{"compound": "Al₈SbAs₇", "space_group": "No. 216", "system": "K replacing Al, ordered alloy, 16e site, 4 As neighbours at a mean 2.48 Å", "method": "DD-RSH-CAM", "d_min(K–As), q = -2 [Å]": 2.93, "distance of the K atom from the lattice site, charge -2 [Å]": 0.71}